Simulation summary

Crystal & Space group & Functional & Remark & Result \\
\hline
intermetallic Y$_3$PdZn$_2$ & P4/mmm, #123 & MACE-MPA-0 (machine-learned potential) & - & G$_{VRH}$ 31.90 GPa; polycrystalline Young's modulus (Hill) 82.01 GPa; stiffness matrix element C11 102.3 GPa; stiffness matrix element C12 48.84 GPa; stiffness matrix element C13 46.30 GPa; stiffness matrix element C33 88.16 GPa \\
La2Sc3In2N7 & R3m & MACE-MPA-0 (machine-learned potential) & - & G$_{VRH}$ 85.42 GPa; polycrystalline Young's modulus (Hill) 217.5 GPa; stiffness matrix element C11 271.6 GPa; stiffness matrix element C12 97.46 GPa; stiffness matrix element C13 100.8 GPa; stiffness matrix element C33 298.7 GPa \\
HgTeSeS & C2/m & MACE-MPA-0+D3(BJ) (machine-learned potential) & doubtful: it relaxed to a cell whose proportions differ from the given one's by over 8% & G$_{VRH}$ 13.13 GPa; polycrystalline Young's modulus (Hill) 35.18 GPa; highest zone-center phonon frequency of the computed cell 295.8 cm-1; polycrystalline Poisson's ratio ν (Hill average) 0.340 \\
Al$_6$N$_5$P & P31m, #157 & PET-OMAD-S (machine-learned potential) & - & G$_{VRH}$ 93.07 GPa; polycrystalline Young's modulus (Hill) 235.5 GPa; stiffness matrix element C11 302.8 GPa; stiffness matrix element C12 119.4 GPa; stiffness matrix element C13 89.07 GPa; stiffness matrix element C33 303.7 GPa \\
Zr5Al & Cmmm & DFT (PBEsol) & - & G$_{VRH}$ 35.35 GPa; polycrystalline Young's modulus (Hill) 95.06 GPa; polycrystalline Poisson's ratio ν (Hill average) 0.344; polycrystalline P-wave velocity 4.841 km s⁻¹; polycrystalline transverse sound velocity 2.358 km s⁻¹; θ$_D$ from elastic constants 285.7 K \\
LuScO2S & P4mm & DFT (PBEsol) & - & G$_{VRH}$ 33.33 GPa; polycrystalline Young's modulus (Hill) 90.66 GPa; stiffness matrix element C11 199.0 GPa; stiffness matrix element C12 64.90 GPa; stiffness matrix element C13 70.01 GPa \\
Sn$_2$Si$_5$C & Cmm2, #35 & PET-MAD-S 1.6 (machine-learned potential) & - & G$_{VRH}$ 47.56 GPa; polycrystalline Young's modulus (Hill) 120.8 GPa; polycrystalline Poisson's ratio ν (Hill average) 0.270; H$_V$ (empirical estimate) 7.181 GPa; polycrystalline P-wave velocity 6.162 km s⁻¹; polycrystalline transverse sound velocity 3.457 km s⁻¹ \\
AgInGeO4 & I-4 & r2SCAN meta-GGA & - & G$_{VRH}$ 12.82 GPa; polycrystalline Young's modulus (Hill) 36.00 GPa; stiffness matrix element C11 97.16 GPa; stiffness matrix element C12 65.47 GPa; stiffness matrix element C13 58.27 GPa \\
In4AlN4Sb & R3m & PET-OMat-S (machine-learned potential) & - & G$_{VRH}$ 31.99 GPa; polycrystalline Young's modulus (Hill) 85.42 GPa; stiffness matrix element C11 133.2 GPa; stiffness matrix element C12 61.86 GPa; stiffness matrix element C13 60.53 GPa; stiffness matrix element C33 145.6 GPa \\
GeSi$_2$ & I$\bar{4}$m2, #119 & DFT (PBEsol) & - & G$_{VRH}$ 58.93 GPa; polycrystalline Young's modulus (Hill) 143.8 GPa; stiffness matrix element C11 171.9 GPa; stiffness matrix element C12 28.87 GPa; stiffness matrix element C13 55.91 GPa \\
Y$_3$H$_3$I$_2$ClBr$_3$ & Cm, #8 & PET-OMat-S+D3(BJ) (machine-learned potential) & - & G$_{VRH}$ 19.92 GPa; polycrystalline Young's modulus (Hill) 48.59 GPa; polycrystalline Poisson's ratio ν (Hill average) 0.219 \\
MgCd$_3$Zn$_2$Se$_6$ (magnesium cadmium zinc selenide) & P3m1, #156 & PET-MAD-S 1.6 (machine-learned potential) & - & G$_{VRH}$ 18.52 GPa; polycrystalline Young's modulus (Hill) 49.57 GPa; stiffness matrix element C11 75.23 GPa; stiffness matrix element C12 38.67 GPa; stiffness matrix element C13 35.04 GPa; stiffness matrix element C33 93.08 GPa \\
Pt$_6$InSi (platinum indium silicide) & P4/mmm, #123 & SevenNet-0 (machine-learned potential) & - & G$_{VRH}$ 28.87 GPa; polycrystalline Young's modulus (Hill) 83.05 GPa; stiffness matrix element C11 246.6 GPa; stiffness matrix element C12 220.7 GPa; stiffness matrix element C13 207.4 GPa; stiffness matrix element C33 260.6 GPa \\
GaCdSbTe & R3m, #160 & DFT (PBEsol) & - & G$_{VRH}$ 21.31 GPa; polycrystalline Young's modulus (Hill) 55.30 GPa; stiffness matrix element C11 75.47 GPa; stiffness matrix element C12 29.49 GPa; stiffness matrix element C13 27.60 GPa; stiffness matrix element C33 90.65 GPa \\
Pb$_2$HfGeO$_8$ & Imm2, #44 & PET-OMat-S+D3(BJ) (machine-learned potential) & - & G$_{VRH}$ 61.63 GPa; polycrystalline Young's modulus (Hill) 164.2 GPa; polycrystalline Poisson's ratio ν (Hill average) 0.332; polycrystalline P-wave velocity 5.312 km s⁻¹; polycrystalline transverse sound velocity 2.666 km s⁻¹; θ$_D$ from elastic constants 381.9 K \\
AgAsS & Pnma, #62 & DFT (PBEsol) & - & G$_{VRH}$ 13.65 GPa; polycrystalline Young's modulus (Hill) 37.96 GPa; polycrystalline Poisson's ratio ν (Hill average) 0.391; polycrystalline P-wave velocity 3.812 km s⁻¹; polycrystalline transverse sound velocity 1.614 km s⁻¹; θ$_D$ from elastic constants 191.9 K \\